{"compound": "ordered GeS0.5Se1.5", "space_group": "C2, #5", "method": "HSE06@PBE", "computed widest DOS gap near the Fermi level E_F [eV]": 2.674, "computed gap between the highest occupied and lowest unoccupied levels [eV]": 2.674}
{"compound": "ordered Mg0.5Zn0.5O", "space_group": "P3m1, #156", "system": "neutral point defect O_i, 36 atoms/cell", "experimental value": "Mg0.5Zn0.5O (alloy): band gap 4.5 eV (film)", "method": "PBE+rVV10L", "computed widest DOS gap near the Fermi level E_F [eV]": 1.560, "computed gap between the highest occupied and lowest unoccupied levels [eV]": 1.560}
{"compound": "BaC2N2S2", "space_group": "C2/c, #15", "system": "neutral point defect V_C, 28 atoms/cell", "method": "HSE06@PBE", "computed widest DOS gap near the Fermi level E_F [eV]": 2.599, "computed gap between the highest occupied and lowest unoccupied levels [eV]": 2.599, "total magnetic moment per cell [Bohr magnetons]": 2, "maximum site-projected spin moment [Bohr magnetons]": 0.388}
{"compound": "Mn2Na14O9", "space_group": "P-3, #147", "system": "point defect H_O (site 3 of 3), 1 out of 9", "method": "r2SCAN", "remark": "doubtful: the moment doesn't fit the electron count, so bands are partly filled on this k-mesh", "computed widest DOS gap near the Fermi level E_F [eV]": 0.715, "computed gap between the highest occupied and lowest unoccupied levels [eV]": 0.000}
{"compound": "ordered BaZr0.5Hf0.5O3", "space_group": "P4/mmm, #123", "method": "r2SCAN", "computed widest DOS gap near the Fermi level E_F [eV]": 3.761, "computed gap between the highest occupied and lowest unoccupied levels [eV]": 3.761}
{"compound": "ordered Ge0.5Si2.5N4", "space_group": "Pm, #6", "method": "HSE06", "computed widest DOS gap near the Fermi level E_F [eV]": 5.637, "computed gap between the highest occupied and lowest unoccupied levels [eV]": 5.637}
{"compound": "AgCuNa2O4", "space_group": "P-1, #2", "method": "PBEsol", "computed widest DOS gap near the Fermi level E_F [eV]": 0.502, "computed gap between the highest occupied and lowest unoccupied levels [eV]": 0.502}
{"compound": "ordered Mg2Ge0.5Si0.5O4", "space_group": "P3m1, #156", "system": "neutral point defect V_Mg (site 2 of 2), 28 atoms/cell", "method": "PBE", "computed widest DOS gap near the Fermi level E_F [eV]": 3.694, "computed gap between the highest occupied and lowest unoccupied levels [eV]": 0.000}